Calculated properties

[r²SCAN] orthorhombic YAg2 in Imma: resistivity times mean free path along worst axis = 20.4 ×10⁻¹⁶ Ω m²
[r²SCAN] tetragonal Pd5Pt3 in I-4m2: sizes of spin moments (with spin-orbit coupling, Pd) = 0.18 μB, sizes of spin moments (with spin-orbit coupling, Pt) = 0.18 μB, net spin moment (with spin-orbit coupling) = 1.37 μB per formula unit
[r2SCAN+U] rhombohedral Ca3FeRhO6 in R-3c: elastic constant (C11) = 221 GPa, elastic constant (C12) = 94.4 GPa, elastic constant (C13) = 80.0 GPa, elastic constant (C33) = 279 GPa, elastic constant (C44) = 65.1 GPa, elastic constant (C14) = 14.7 GPa
[r²SCAN] orthorhombic KPd2F5 in Pnma: largest spin moment within a sphere = 1.37 μB, mean spin splitting in the top 1 eV of filled states = 0.016 eV, mean spin splitting in the bottom 1 eV of empty states = 0.031 eV, best other order less best altermagnet = 1.6 meV per magnetic atom